{"compound": "low-density amorphous structure of InGaZnO₄ at 5.24 grams per cubic centimetre", "system": "In atom (with a share of the trapped electrons; neighbours O at 2.10, 2.19, 2.34 and 2.63 Å; nearest metal Zn at 2.86 Å; 2.0 Å from the defect) at an O vacancy holding one H (charge -1; as H on metal; the missing O was bonded to 1 In, 2 Ga and 1 Zn; nearest metals Zn at 1.6 Å, In at 2.0 Å, Ga at 2.3 Å, In at 3.2 Å and Ga at 3.4 Å)", "method": "DFT (r2SCAN)", "remark": "a learned potential made the glass; it may ionize in a larger cell; metals trap two of the electrons, and in HSE06 such forms are almost never as stable as charge +1", "gain of s electrons in the atom's sphere (relative to the same atom without the defect)": 0.17}